{"formula": "LaSc[Ir(CN)6]2", "xc": "PBE-D3", "stiffness under uniform strain [GPa]": 18.8, "H2O binding energy (BE) [kJ/mol]": 68.1, "density [g/cm^3]": 2.37}
{"formula": "Be-based ZIF with Br at ring position 2 and H at ring positions 4 and 5", "xc": "The DFT code (rVV10)", "stiffness under uniform strain [GPa]": 15.9, "ε(0)": 2.34, "density [g/cm^3]": 1.54}